Computed values

crystal & symmetry & case & functional & remark & result \\
\hline
bare bixbyite Y2O3(111) & - & surface Y atom (bonded to 5 O, and to Br of the adsorbate; 0.9 Å below the adsorbate-free surface's top heavy atom; one of 3 alike) beside reacted HBr (split into Br (on Y) and H (on O)), coverage 0.52 per nm² & r²SCAN on r²SCAN+rVV10 geometries & other products may be lower & ground-state QTAIM charge of Y 2.20 e; net Bader charge of the core-ionized yttrium atom, core-hole charge included 2.50 e; range of initial-state Y 3d5/2 core-level shifts among like atoms (max − min) 0.16 eV \\
gallium zinc oxide (amorphous, 2 Ga per 1 Zn) & - & O atom (bonded to 2 Ga and 1 Zn; 3.56 Å from the defect) at interstitial H (charge -1; as a hydroxyl; nearest metals Ga at 2.4 Å, Ga at 2.6 Å, Ga at 2.8 Å, Ga at 2.9 Å and Ga at 3.1 Å) & LAK on r²SCAN geometries & such values missed their lab check; a learned potential made the glass; metals trap two of the electrons & nuclear quadrupole coupling constant C_Q of ¹⁷O 5.67 MHz \\
cubic NiAl & Pm3̄m & randomly placed Cl atoms on Ni sites, 6.1 per 100 lattice sites, or 12% of the Ni sites, atoms at rest, averaged over directions & PBEsol + Kubo-Greenwood & many defects may have changed form on relaxing & ρ_0 96.0 μΩ cm; ρ_res/c (c = defect concentration) 16 μΩ cm per % of sites \\
TiN(111) with a complete NH monolayer at the would-be N positions & - & S atom (in F4S, which has no bond to the surface; bonded to 4 F) of reacted SF6 (split into F4S (with no bond to the surface) and 2 × F (on Ti)), coverage 1.08 per nm² & PBEsol ΔSCF on r²SCAN+rVV10 geometries & not checked against measurements; an idealized termination; other products may be lower; a charge-transfer final state, so the main line may lie higher & shift in S 2p3/2 core ionisation energy (binding energy plus adsorbate-free surface work function) relative to sulfur attached to 6 F in SF₆ gas -8.84 eV \\
α-cristobalite SiO₂(101) bearing 4.9 Si–H bonds per nm² & - & one impact of a neutral 25 eV Ar atom, incident along the normal, on a line that passes 0.66 Å from H 0.8 Å above the top and 1.16 Å from Si 0.5 Å below the top, slab at 0 K & r²SCAN molecular dynamics & not checked against measurements; an atom too slow to escape was removed all the same; one trajectory, not a mean & number of the slab's original bonds that stay broken between surviving atoms after relaxing 0.00 \\
reaction Ru(C6H6)(tmm)* → Ru(CH2C(CH)CH2)(C6H6)* + H* on Ru(0001) precovered with 10.1 H per nm² & - & 1.59 nm² cell, tmm: trimethylenemethane & r²SCAN+rVV10//rev-vdW-DF2 & the same calculation in rev-vdW-DF2 missed its lab check on clean surfaces' barriers; the search may have missed a lower arrangement of the layer; any barrier to entering the layer is left out & apparent activation energy relative to the gas-phase reactant -1.17 eV \\
(Si, Ti) co-doped monoclinic HfO₂ (P21/c) with 3.12% Si and 3.12% Ti on the cation sites & - & stress-free, one quasi-random Hf30SiTiO64 cell & DFT-LDA & not checked against measurements & ΔE vs. Pca2_1 -52.1 meV per formula unit \\
reactant complex of the gas-phase protolysis YCp3 + CH3OH → Y(CH3O)Cp2 + CpH & - & singlet & ωB97X-D3(BJ) & - & scissile Y–C bond distance 2.67 Å; Y-C Mayer bond order (bond broken by the reaction) 1.38; scissile H–O bond distance 0.96 Å; H-O Mayer bond order (bond broken by the reaction) 0.93; Y-O bond distance (bond that forms during the reaction) 2.44 Å; Mayer bond order of the new Y–O bond made by the reaction 0.23 \\
hydroxylated α-Al₂O₃(0001) with 15.3 bridging OH per nm² & - & reaction O-Al(iBu)2* + H2O → O-Al(iBu)(OH)* + isobutane (co-reactant's ligand exchange; following O-H* + Al(iBu)3 → O-Al(iBu)2* + isobutane; the grafted Al is bonded to one O and one OH of the surface), 1.37 nm² cell & HSE06-D3(BJ)//r²SCAN+rVV10 & - & slab ε_LUMO referenced to the vacuum level (after the step, any evolved gas removed) -0.96 eV \\
W diffusion along the coincidence interface of Ru(0001) with Ti(0001) & - & matched at 16:13 surface cells, rotated by 13.9°, Ti strained by 2.2% and 2.2% & DFT (r2SCAN) & this method missed its lab check; an idealized interface; metastable, as the host can rebuild around the defect & segregation energy from the energetically most favorable site in bulk ruthenium (negative if exothermic) -0.12 eV \\
aminated monoclinic HfO2(001), with 3.8 bridging NH2 and 3.8 bridging OH per nm² & - & surface Hf atom (bonded to 5 O and N, and to N of the adsorbate; 1.2 Å below the adsorbate-free surface's top heavy atom) beside intact adsorbed NH3, coverage 0.95 per nm² & r²SCAN ΔSCF on r²SCAN+rVV10 geometries & its lab check passed, but had no case like this; the surface is metastable, as it has a lower form; less sure for a transition metal in a compound & Hf 4f7/2 BE shift from the substrate signal -0.18 eV; initial-state contribution to the Hf 4f7/2 core-level shift relative to the substrate peak -0.34 eV; core-hole screening contribution to the Hf 4f7/2 BE shift relative to the substrate signal 0.16 eV \\
barium-doped ZrO₂, antipolar orthorhombic phase (Pbca), 6.25% of cation sites doped, 3.12% of oxygen sites vacant as compensation & - & clamped to the polar phase's (111) plane at +2% biaxial strain, in its own lowest orientation, one quasi-random Zr30Ba2O62 cell & r²SCAN+rVV10 & not checked against measurements & shortest edge length of the pseudo-cubic unit cell 5.075 Å; intermediate pseudocubic lattice parameter 5.193 Å; pseudocubic long-axis length 5.352 Å \\